We ran HSE06 on a near-interfacial C_i defect in the SiO$_{2}$-on-4H-SiC(1$\bar{1}$00) structure (1.1 Å into the amorphous SiO2 from interface 1, bonded to 1 C + 1 O at charge +2, bonded to 1 O + 2 Si at charge -2) (remark: one site in one model; shallow levels aren't counted; includes a wider rearrangement of the stack; the defect moves or rebonds away from this site) and found that its equilibrium defect charge at E$_{F}$ − E$_{V}$ = 0, referenced to the 4H-SiC valence band is 2 e and its stable charge q for a Fermi energy at the 4H-SiC conduction-band edge is -1 e. We ran HISS on V_O near the Al$_{2}$O$_{3}$/4H-SiC(0001) interface (Al$_{2}$O$_{3}$/4H-SiC interface #2 (C-face, (000$\bar{1}$)), 5.3 Å on the amorphous Al$_{2}$O$_{3}$ side, bonded to 3 Al) (remark: one site in one model; shallow levels aren't counted; a lower structure may be missing) and found that its equilibrium defect charge at E$_{F}$ − E$_{V}$ = 0, referenced to the 4H-SiC valence band is 2 e and its stable charge q for a Fermi energy at the 4H-SiC conduction-band edge is 0.00 e.